First-principles data

At the HSE03 level, a cobalt atom occupying a palladium lattice site in CaPdSi (calcium palladium silicide) in P21/c, no. 14 (sublattice concentration 1/8) shows a density of states within about 0.4 eV of the Fermi level of 0.297 states/eV per atom.